DFT results

Compound	Case	Method	Remark	Result
hydrogen interstitial (H_i) in amorphous InGaZnO$_4$	averaged over 8 sites surrounded by 2 In	HSE06	a learned potential made the glass; not checked against measurements; in r2SCAN it would probably ionise first at some sites	lowest single-jump barrier, M–H → M′–H, charge -1 0.82 eV
interstitially incorporated H$_2$ molecule in amorphous indium-zinc oxide (In:Zn molar ratio of 1:2)	mean of void-adjacent sites	HISS	a learned potential made the glass; not checked against measurements	minimum ΔE‡ for H$_2$ → M–H + OH in one hop (charge state 0) 0.47 eV; lowest single-hop diffusion barrier for H$_2$ (q = 0) 1.15 eV
an interstitial H2 molecule in amorphous In-Ga-Zn oxide (In:Ga:Zn = 3:2:1)	mean over sites beside voids	HISS	a learned potential made the glass; not checked against measurements	minimum ΔE‡ for H$_2$ → M–H + OH in one hop (charge state 0) 0.63 eV; lowest single-hop diffusion barrier for H$_2$ (q = 0) 1.05 eV
H_i in a-In-Zn-O (In:Zn = 1:5)	mean over 16 sites with 3 Zn around the hydroxyl's O	HSE06	a learned potential made the glass; not checked against measurements	lowest single-hop barrier for proton transfer to another O, charge +1 0.61 eV
H_i in a-In-Ga-O (In:Ga = 1:2)	averaged over 7 sites surrounded by 1 Ga	HSE06	a learned potential made the glass; not checked against measurements; in r2SCAN it would probably ionise first at some sites	lowest single-jump barrier, M–H → M′–H, charge -1 0.71 eV
an O vacancy holding two H in amorphous In-Ga-Zn oxide (In:Ga:Zn = 10:1:1)	mean over sites	HSE06	a learned potential made the glass; not checked against measurements; a larger cell would probably lower r2SCAN's barrier at most sites	lowest single-step barrier for H$_2$ formation from two metal-bound H atoms in charge state 0 1.34 eV
interstitial H in amorphous In-Ga-Zn oxide (In:Ga:Zn = 1:1:2)	mean over sites	HISS	a learned potential made the glass; not checked against measurements	lowest single-hop barrier for proton transfer to another O, charge +1 0.79 eV
H interstitial in amorphous In-Ga-Zn-O (In:Ga:Zn = 2:1:2)	mean of the values at the individual sites	DD-PBE0	a learned potential made the glass; not checked against measurements	lowest single-hop barrier for proton transfer to another O, charge +1 0.80 eV